First-principles data

substitutional N on the Si site with added H near the Si₂N₂O/Si(001) interface, 3.9 Å deep in Si, measured from interface 1
functional: r²SCAN
remark: one site in one model; shallow levels aren't counted; includes a wider rearrangement of the stack
stable charge with the Fermi level at the VBM of Si: 1 e
stable charge with the Fermi level at the CBM of Si: 0.00 e

Pt on Si's site with added H near the interface of Si4O5N2 on Si(001), 3.4 Å into the Si from interface 1
functional: TASK
remark: one site in one model; shallow levels aren't counted
stable charge with the Fermi level at the VBM of Si: 1 e
stable charge with the Fermi level at the CBM of Si: -1 e

O vacancy in the interface region of SiO₂ on Si(001), model 3, a-SiO₂ side, 5.6 Å from interface 1, site with 2 Si nearest neighbors
functional: HISS
remark: one site in one model; shallow levels aren't counted; includes a wider rearrangement of the stack
stable charge with the Fermi level at the VBM of Si: 2 e
stable charge with the Fermi level at the CBM of Si: 0.00 e

H interstitial close to the Si(001)/HfO₂ interface, a-HfO₂, 0.6 Å from interface 2 (bottom Si(001) face against HfO₂), 1 O neighbours for q = +1, 1 Si neighbours for q = -1
functional: TASK
remark: one site in one model; shallow levels aren't counted
stable charge with the Fermi level at the VBM of Si: 1 e
stable charge with the Fermi level at the CBM of Si: -1 e